First-principles data

Co4Ti3Fe in Im-3m by LDA (remark: doubtful) -> energy of formation -0.33 eV per atom